* Al2GeSb2 (P21): r²SCAN+rVV10 cell volume per atom 27.9 Å^3/atom